near-interfacial N_i defect in an a-SiO2/a-InGaZnO4 stack, 1.8 Å into the amorphous InGaZnO4 from interface 2, bonded to 1 Ga + 2 O at charge +3, bonded to 1 In + 1 O + 1 Si + 1 Zn at charge -1 by HSE06 (remark: one site in one model; this method missed its lab check) → isotropic hyperfine coupling constant A_iso of the 14N nucleus with the most spin density, charge state +2 47.7 MHz
N at an O vacancy near the interface of amorphous Al2O3 with ZnO(11-20), distance from interface 1 into the ZnO: 0.5 Å by HSE06 (remark: one site in one model; the defect moves or rebonds away from this site; its depth differs with its charge; this method missed its lab check) → isotropic hyperfine coupling constant A_iso of the 14N nucleus with the most spin density, charge state +4 46.5 MHz
N on O's site near the interface of amorphous HfO2 on amorphous InGaZn4O7, 0.7 Å into the amorphous HfO2 from interface 2, at a site bonded to 3 Hf by HSE06 (remark: one site in one model; its depth differs with its charge; this method missed its lab check) → isotropic hyperfine coupling constant A_iso of the 14N nucleus with the most spin density, charge state +3 16.1 MHz
N_O defect near the interface between amorphous Al2O3 and the amorphous InGa3Zn2O8 beneath it, layer: amorphous Al2O3, distance from interface 1: 0.7 Å, bonded atoms: 3 Al by HSE06 (remark: one site in one model; this method missed its lab check) → isotropic hyperfine coupling constant A_iso of the 14N nucleus with the most spin density, charge state 0 21.3 MHz
V_Al near the interface of coherently strained Al0.25Ga0.75N on GaN(0001), in Al0.25Ga0.75N, 1.6 Å from interface 1 (GaN (0001), Ga face, against Al0.25Ga0.75N), 4 N first neighbours by HSE06 (remark: one site in one model; this method missed its lab check) → isotropic hyperfine coupling constant A_iso of the 14N nucleus with the most spin density, charge state -2 37.9 MHz
N on O's site near the interface of amorphous Al2O3 on amorphous In3GaZn2O8, 0.1 Å into the amorphous In3GaZn2O8 from interface 1, at a site bonded to 1 Al + 1 Ga + 1 In by HSE06 (remark: one site in one model; this method missed its lab check) → isotropic hyperfine coupling constant A_iso of the 14N nucleus with the most spin density, charge state 0 31.0 MHz